DFT results

| crystal | case | method | Cr 4s share of the orbital emptied by vertical ionization [%] | Cr 3d share of the orbital emptied by vertical ionization [%] | H 1s share of the orbital emptied by vertical ionization [%] | root-mean-square radius of the orbital emptied by vertical ionization [Å] |
|---|---|---|---|---|---|---|
| gaseous CrH | name: chromium monohydride | ωB97M-V//ωB97X-D3(BJ) | 55 | 38 | 4 | 1.6 |